## Mn6Co5Pt (space group Immm, No. 71)
DFT-r2SCAN results
Fermi-level density of states: 0.74 per eV per atom

## ε-Ti2N
DFT-r2SCAN results
mean atoms-in-molecules (AIM) basin volume for Ti: 12.5 Å^3
mean atoms-in-molecules (AIM) basin volume for N: 11.9 Å^3